1. iron(II) sulfide (space group P4/nmm, no. 129): rev-vdW-DF2 DOS within ~0.2 eV of EF 0.543 states/eV per atom, average vF 3.078 10⁵ m/s
2. TaW2MoSe8 (space group Pmm2), +1% biaxial strain in the (010) plane: GFN1-xTB (tight binding) DOS within ~0.4 eV of EF 0.287 states/eV per atom, strain energy 2.148 meV atom⁻¹, mean in-plane stress (negative in compression) 1.796 GPa
3. ordered SnS0.5Se0.5 (space group Pmc2_1, no. 26): r²SCAN+rVV10 G_VRH 20.69 GPa, E_VRH 50.99 GPa, polycrystalline Poisson's ratio ν (Hill average) 0.232
4. Ni2Ge (space group P63/mmc): vdW-DF atomic volume 12.7 Å^3/atom
5. Se4 Sn1 Ti1 (space group P3m1, no. 156): HSE06 (remark: doubtful: the step to a band edge, which was taken from another method's bands, may not hold here) calculated direct gap Eg,dir 0.890 eV
6. Ba2 O6 Ru1 Ta1 (space group P4/mmm, no. 123): MACE-MPA-0 (machine-learned potential) G_VRH 71.39 GPa, E_VRH 185.8 GPa, single-crystal elastic constant C11 269.2 GPa, single-crystal elastic constant C12 107.7 GPa, single-crystal elastic constant C13 116.0 GPa, single-crystal elastic constant C33 198.8 GPa
7. matlockite-type calcium hydride bromide, (001) biaxial strain, ε∥ = +2%, ε⊥ = 0: SevenNet-l3i5+D3(BJ) (machine-learned potential) (remark: without LO-TO splitting) highest phonon wavenumber at q = 0 (without LO–TO splitting) 1153 cm^-1
8. wurtzite ZnO (space group P63mc), -2.4% biaxial strain in the (0001) plane, other dimensions held: PBEsol (remark: doubtful) strain energy 14.40 meV atom⁻¹
9. Al1 B3 N4 (space group Imm2, no. 44), at a pressure of 6 GPa: r²SCAN+D3(BJ) (remark: doubtful) hole effective mass mh* harmonically averaged over directions 1.143 m_e
10. Cd1 Ge1 S2 (space group I4/mcm, no. 140), (001)-plane biaxial strain: +3.6%: optB88-vdW atomic volume 28.2 Å^3/atom
11. In1 Li1 Y6 (space group P-6m2, no. 187): vdW-DF2 DOS within ~0.2 eV of EF 1.561 states/eV per atom, G_VRH 17.59 GPa, E_VRH 45.77 GPa, single-crystal elastic constant C11 62.81 GPa, single-crystal elastic constant C12 31.99 GPa, single-crystal elastic constant C13 22.99 GPa
12. TaRu (space group R-3m): PBEsol unit-cell parameter a 2.914 Å, c-axis length 12.84 Å, mass density 14.88 g/cc, average distance from each atom to its closest neighbor 2.722 Å [experimental value: TaRu (L1_0, P4/mmm): density 14.83 g/cm³]